r²SCAN run on Sb in place of Si at the MoSi2(110) (tetragonal) / TaN(0001) (WC-type, Ta-terminated) coincidence interface, ground-state solute site, one solute per 0.71 nm² of interface, lattice-matched at 4:9 surface cells with a 0.1° twist, TaN strained by 2.8% and 2.5% (remark: an idealized interface, with no sites tried inside the TaN) finished: minimum Sb-Si distance from the solute = 2.65 Å, minimum Sb-Mo distance from the solute = 2.69 Å, minimum Sb-Ta distance from the solute = 2.77 Å, atoms-in-molecules (AIM) charge of the Sb solute atom = -0.33 e, Voronoi volume of the Sb solute = 15.6 Å3